Computed values

| compound | system | method | remark | energy barrier to permeation per permeating atom measured from gas-phase H2 [eV] | diffusion activation energy E_D [eV] |
|---|---|---|---|---|---|
| one additional H atom incorporated in an amorphous Ta75Si25 matrix | in one cell, at the highest saddle of the easiest endless path, with nearby atoms Ta 1.84, Ta 1.86, Ta 1.86 Å away, without zero-point energy | PBEsol on rescaled r²SCAN geometries | the same calculation in r2SCAN missed its lab check on diffusion barriers; for H in metallic glasses such barriers are mostly above the measured ones; a learned potential made the glass | 0.01 | 0.65 |